LDA run on C4H10O [P1] (remark: doubtful) finished: directionally averaged hole effective mass (harmonic mean) = 6.555 m0
WC run on In5AlN4P2 [P3m1] finished: DOS within ~0.4 eV of EF = 0.094 states/eV per atom